- wurtzite AlN with Sc on 20.8% of the cation sites, stress-free, one quasi-random Al38Sc10N48 cell, single domain: DFT (LDA) e33 piezoelectric coefficient 2.27 C/m2, e31 piezoelectric coefficient -0.76 C/m2, e15 piezoelectric coefficient -0.32 C/m2, effective piezoelectric stress coefficient e31,f of a clamped film -1.94 C/m2